Computed values

1. TiC (space group Fm-3m), vanadium diffusing interstitially: r2SCAN Bader charge on V at the saddle point 1.09 e, magnetic moment of V at the transition state 0 μ_B, relaxation volume at the saddle point 20.8 Å^3, d_min(V-C) at the TS 1.84 Å, d_min(V-Ti) at the TS 2.01 Å
2. low-cristobalite SiO2 (101) facet terminated by single silanols at 4.9/nm², V atom (in ClOV; bonded to O and Cl, and to 2 O of the surface) of the adsorbed product of the step O-VOCl2* + H → O-VOCl* + HCl (earlier: VOCl3 binds at O-H and loses Cl as HCl), coverage 0.61 × 10¹⁴ cm⁻²: r²SCAN on r²SCAN+rVV10 geometries (remark: the product may have lower forms) ground-state QTAIM charge of V 1.98 e, V atomic spin moment (ground state) 0.98 μ_B